Computed values

Crystal  Symmetry  Functional  ρ_calc [g/cm3]  Energy above the lowest-energy combination of other phases [meV/atom]  Atomization energy per atom [eV/atom]
BaCdS2  Pnma, no. 62  r2SCAN+rVV10  4.95  13  4.05